Simulation summary

[HSE06] TlMn2InTe4 (Ima2): calculated direct gap E_g^dir = 2.04 eV, calculated band gap including spin-orbit coupling = 1.77 eV
[HSE06] Mg3CdS4 (R-3m): calculated direct gap E_g^dir = 3.33 eV
[HSE06] TaOCl3 (P63/m): calculated direct gap E_g^dir = 4.43 eV
[HSE06] CsSnBi (Pnma, #62): calculated direct gap E_g^dir = 1.78 eV, calculated band gap including spin-orbit coupling = 1.53 eV
[HSE06] CuAl₂Si₂As₅ (C2, #5): calculated direct gap E_g^dir = 1.17 eV
[HSE06] MgSb (Pbca, #61): calculated direct gap E_g^dir = 1.61 eV
[HSE06] BiCuSn₃Se₅ (P3m1, #156): calculated direct gap E_g^dir = 0.20 eV, density ρ = 6.45 g/cm3
[r²SCAN+U+rVV10] Co₃Si₂O₅Cl₄ (P31m, #157): calculated direct gap E_g^dir = 3.18 eV
[HSE06] KNaLiAs (P3̄m1, #164): calculated direct gap E_g^dir = 1.00 eV
[HSE06] Cs3VSe4 (Pnma): calculated direct gap E_g^dir = 2.40 eV
[r2SCAN] Zn₂GeSiN₄ (P2₁, #4): calculated direct gap E_g^dir = 3.18 eV
[HSE06] NdBiTeO₆ (P2₁2₁2₁, #19) (remark: 4f levels left out): calculated direct gap E_g^dir = 4.62 eV
[HSE06] lead metaniobate (P3̄, #147): calculated direct gap E_g^dir = 4.21 eV
[HSE06] Cs₂MgHg₂Te₄ (Ibam, #72): calculated direct gap E_g^dir = 2.19 eV, calculated band gap including spin-orbit coupling = 1.83 eV
[HSEsol] LiYMg₂Cd₄Te₈ (P3̄m1, #164): calculated direct gap E_g^dir = 1.98 eV, density ρ = 5.18 g/cm3, energy relative to competing phases = 31 meV per atom
[HSE06] InZrS₃ (P3̄1m, #162): calculated direct gap E_g^dir = 0.90 eV
[HSE06] molybdenum sulfide selenide (P3̄m1, #164): calculated direct gap E_g^dir = 1.07 eV
[HSE06] hafnium germanate (Cmmm, #65): calculated direct gap E_g^dir = 3.37 eV, calculated band gap including spin-orbit coupling = 3.37 eV
[HSE06] LaMgSiN₃ (Cc, #9): calculated direct gap E_g^dir = 3.03 eV, calculated band gap including spin-orbit coupling = 2.86 eV, density ρ = 4.82 g/cm3, energy relative to competing phases = 48 meV per atom
[HSE06] Ca2Ru2O7 (P21): calculated direct gap E_g^dir = 1.77 eV
[r²SCAN+rVV10] MgGeAs2 (I-42d): calculated direct gap E_g^dir = 1.26 eV
[HSE06] Al₂GeO₅ (I4₁/amd, #141): calculated direct gap E_g^dir = 5.87 eV, density ρ = 4.02 g/cm3
[HSE06] monoclinic cupric oxide (C2/c, #15): calculated direct gap E_g^dir = 2.82 eV, density ρ = 6.09 g/cm3, energy relative to competing phases = -164 meV per atom; vs experiment: density = 6.508 g/cm³ (tenorite, 299 K)
[HSE06] BaPbV2O7 (Pc): calculated direct gap E_g^dir = 4.48 eV
[HSE06] PbSnSe₂ (R3m, #160): calculated direct gap E_g^dir = 0.47 eV, density ρ = 7.00 g/cm3, energy relative to competing phases = 27 meV per atom
[HSE06] Li3Lu3Te2O12 (Ia-3d): calculated direct gap E_g^dir = 5.37 eV, calculated band gap including spin-orbit coupling = 5.37 eV, density ρ = 7.35 g/cm3, energy relative to competing phases = -21 meV per atom
[HSE06] RbKHfTaON₃ (Pbca, #61): calculated direct gap E_g^dir = 3.49 eV
[HSE06] copper iron selenide (P4̄2m, #111): calculated direct gap E_g^dir = 1.60 eV
[HSE06] Sr₂AlTa₃O₁₁ (R3̄c, #167): calculated direct gap E_g^dir = 5.64 eV
[HSE06] Be6SiO8 (Pmn21): calculated direct gap E_g^dir = 8.62 eV
[HSE06] Mg11Zn(NO3)2(OH)14F8 (P1): calculated direct gap E_g^dir = 4.39 eV
[r²SCAN+D4] gallium vanadate (C222₁, #20): calculated direct gap E_g^dir = 3.66 eV